DFT results

formula & space group & theory & vacuum work function [eV] \\
\hline
L12 Fe3Ge(111) slab & - & r²SCAN & 4.65 \\
AlTi3(100) slab & I4/mmm & r²SCAN & 3.86 \\